{"formula": "nickel monosilicide(100)", "sg": "Pmmn", "case": "7.4 Å film", "xc": "DFT (r2SCAN)", "surface energy [J/m²]": 1.66}
{"formula": "Rb3LuF6", "sg": "C2/m", "case": "(010) surface, 9.9 Å film", "xc": "HISS", "calculated smallest direct gap [eV]": 8.004}
{"formula": "ordered Cs1.5Li1.5As", "sg": "R-3m", "case": "neutral Li-site vacancy, 32-atom cell", "xc": "MGGAC", "calculated widest gap near the Fermi level [eV]": 1.286, "calculated gap between filled and empty levels [eV]": 0.330}
{"formula": "ordered Ba0.5Sr0.125Ca0.375", "sg": "P4/mmm", "case": "Na dopant on a Sr site, 1 in 4", "xc": "r2SCAN+SOC", "substitution energy [eV]": -0.01}
{"formula": "Ir3Co", "sg": "P-6m2", "case": "Fe dopant on an Ir site (next to 12 Ir), 1 in 27", "xc": "DFT (r2SCAN)", "substitution energy [eV]": -0.59}
{"formula": "TiVS3", "sg": "P21/m", "case": "Se dopant on a S site (4-fold site), 1 in 18", "xc": "DFT (LDA)", "density of states within about 0.4 eV of the Fermi level [states/eV per atom]": 0.666}
{"formula": "CaNi2Ga(10-10)", "sg": "P63/mmc", "case": "10.6 Å film", "xc": "HISS", "remark": "doubtful: it includes the strain energy of another functional's geometry", "surface energy [J/m²]": 1.56}
{"formula": "Au5Ga2Ge2(100)", "sg": "C2/m", "case": "10.7 Å film", "xc": "PET-OMAD-S (machine-learned potential)", "surface energy [J/m²]": 0.65}
{"formula": "Rh8LiSn15", "sg": "Imm2", "xc": "DFT (PBEsol)", "density of states within about 0.4 eV of the Fermi level [states/eV per atom]": 0.416}
{"formula": "Ga4Al2P3Sb3", "sg": "P3m1", "case": "neutral Al vacancy (next to 3 P and 1 Sb), 36-atom cell, from the pure elements", "xc": "TM", "remark": "doubtful: it includes the strain energy of another functional's geometry", "formation energy [eV]": 2.76}
{"formula": "Sc2TiZnN", "sg": "P2/m", "case": "Al substituting for Zn, 1 in 6", "xc": "WC", "density of states within about 0.4 eV of the Fermi level [states/eV per atom]": 0.584}
{"formula": "La2Rh3Zn(10-10)", "sg": "P63/mmc", "case": "14.5 Å film", "xc": "r2SCAN+SOC", "remark": "doubtful: it includes the strain energy of another functional's geometry", "surface energy [J/m²]": 1.32}
{"formula": "Ag3Cu2", "sg": "R-3m", "case": "Pt substituting for Ag (next to 12 Ag), 1 in 21", "xc": "MACE-MPA-0 (machine-learned potential)", "substitution energy [eV]": -0.10}
{"formula": "MgGeP2", "sg": "I-42d", "xc": "DFT (r2SCAN)", "lattice constant a [Å]": 5.768, "lattice constant c [Å]": 10.61}
{"formula": "bismuth(III) fluoride(100)", "sg": "Cmcm", "case": "9.5 Å film", "xc": "hybrid DFT (HSE06)", "ionization energy [eV]": 8.02}
{"formula": "ordered Zr0.6Ti0.4N(001)", "sg": "I4/mmm", "case": "11.1 Å film", "xc": "DFT (r2SCAN)", "work function [eV]": 1.95}
{"formula": "Pt2Si", "sg": "I4/mmm", "case": "Li substituting for Pt, 1 in 32", "xc": "vdW-DF2", "density of states within about 0.4 eV of the Fermi level [states/eV per atom]": 0.312}
{"formula": "HfNb2Sb(001)", "sg": "Cmcm", "case": "3.6 Å film", "xc": "PET-MAD-S 1.6 (machine-learned potential)", "surface energy [J/m²]": 1.94}
{"formula": "trimagnesium dibismuthide(0001)", "sg": "R-3c", "case": "17.2 Å film", "xc": "DFT (r2SCAN)", "electron affinity [eV]": 4.72}
{"formula": "Pd3AuSn2Sb6", "sg": "R-3", "case": "Cu dopant on a Pd site, 1 in 6", "xc": "DFT (r2SCAN)", "substitution energy [eV]": 1.34}
{"formula": "KRbSn2S2O", "sg": "C2/m", "xc": "MACE-MPA-0 (machine-learned potential)", "remark": "doubtful: it relaxed to a cell whose proportions differ from the given one's by over 8%", "transverse speed of sound in a polycrystal [km/s]": 1.605, "elastic Debye temperature [K]": 167.2}
{"formula": "ScPd7P2", "sg": "I4/mmm", "xc": "DFT (r2SCAN)", "density of states within about 0.4 eV of the Fermi level [states/eV per atom]": 0.361}
{"formula": "NbMo11Al4", "sg": "I-42m", "xc": "HSE12s", "density of states within about 0.4 eV of the Fermi level [states/eV per atom]": 0.337}
{"formula": "hexagonal tripotassium bismuthide(0001)", "sg": "P63/mmc", "case": "21.7 Å film", "xc": "DFT (LDA)", "ionization energy [eV]": 1.77}
{"formula": "Ba5Ga5Si", "sg": "P-6m2", "case": "neutral Si self-interstitial, 33-atom cell", "xc": "N12", "density of states within about 0.4 eV of the Fermi level [states/eV per atom]": 0.461}
{"formula": "HgSbP", "sg": "P3m1", "case": "(11-20) surface, 7.7 Å film", "xc": "DFT (PBEsol)", "surface energy [J/m²]": 0.38}
{"formula": "tristrontium dibismuthide(11-20)", "sg": "P-3m1", "case": "8.4 Å film", "xc": "r2SCAN+SOC", "calculated band gap [eV]": 0.31}
{"formula": "IrB3", "sg": "P63/mmc", "case": "neutral B vacancy (4-fold site), 32-atom cell", "xc": "DFT (r2SCAN)", "mean outward shift of the defect site's first shell of neighbours [Å]": -0.768, "largest shift of a host atom [Å]": 0.768}
{"formula": "Zr6CO", "sg": "R32", "xc": "DFT (r2SCAN)", "density of states within about 0.4 eV of the Fermi level [states/eV per atom]": 0.714}
{"formula": "ScPdIn5", "sg": "P4/mmm", "case": "Hf dopant on a Sc site, 1 in 4", "xc": "DFT (PBEsol)", "density of states within about 0.4 eV of the Fermi level [states/eV per atom]": 0.414}
{"formula": "AuCoO2(11-20)", "sg": "R-3m", "case": "7.2 Å film", "xc": "HISS", "magnetic moment [μB per atom]": 0.40}
{"formula": "Ca3Mg4", "sg": "P63/m", "case": "neutral Ca-site vacancy, 28-atom cell, Mg-rich", "xc": "PET-OMat-S (machine-learned potential)", "formation energy [eV]": 0.69}